First-principles data

At the r2SCAN meta-GGA level, the tantalum niobium nitride Ta2NbN3 (#189) shows a bulk elastic modulus of 323 GPa. According to r2SCAN meta-GGA, BaLa12Sn2TcO24 (#148) has a bulk elastic modulus of 116 GPa. At the r2SCAN meta-GGA level, the potassium molybdenum oxide K6Mo2O9 (#164) shows a bulk elastic modulus of 28 GPa. According to r2SCAN meta-GGA, SiTeO4 (#11) has a bulk elastic modulus of 39 GPa. According to r2SCAN meta-GGA, the scandium vanadium carbide Sc3V6C8 (#162) has a bulk elastic modulus of 205 GPa. At the r²SCAN+U+rVV10 level, the lanthanum nickel hafnium oxide La2NiHfO6 (#14) shows a bulk elastic modulus of 167 GPa. According to r²SCAN+rVV10, LiMg3InTeSe4 (#1) has a bulk elastic modulus of 40 GPa. According to r2SCAN meta-GGA, the niobium vanadium germanide Nb5VGe5 (#23) has a bulk elastic modulus of 179 GPa.